{"formula": "copper at the coincidence-lattice interface between the (111) face of Ir and the (001) face of TiN", "case": "site of lowest segregation energy, one solute atom per 1.02 nm², near-coincidence match of 16:11 surface cells, in-plane rotation 4.3°, misfit accommodated by straining TiN 3.6% and 0.3%", "xc": "DFT-r2SCAN", "remark": "an idealized interface, with no sites tried inside the TiN", "solute-to-nearest-Ir distance for the Cu solute [Å]": 2.64, "solute-to-nearest-Ti distance for the Cu solute [Å]": 2.76, "solute-to-nearest-N distance for the Cu solute [Å]": 2.82, "atoms-in-molecules (AIM) charge of the Cu solute atom [e]": 0.26, "Hirshfeld magnetic moment of the copper solute [Bohr magnetons]": 0.00, "Voronoi volume V_V of solute Cu [Å³]": 14.7}